[r²SCAN+D3(BJ)-ATM] In3Ga3Al2N8 (space group Cm), neutral In vacancy (site 3 of 3), 32-atom cell, from the pure elements (remark: doubtful: it includes the strain energy of another functional's geometry): formation enthalpy = 5.9 eV
[DFT (PBE)] Mg4ZrSnSi2N8 (space group P1), neutral N vacancy (site 8 of 8), 32-atom cell, from the pure elements: formation enthalpy = 4.9 eV
[DFT-LDA] Al2GaP2As (space group #156), neutral Ga vacancy, relative to the pure elements, supercell of 24 atoms (remark: doubtful): formation enthalpy = 3.5 eV
[PET-OMat-S (machine-learned potential)] ordered Ta0.5Nb0.5SeTe (space group #187), neutral Te vacancy, relative to the pure elements, supercell of 24 atoms (remark: doubtful: it includes the strain energy of another functional's geometry): formation enthalpy = 1.8 eV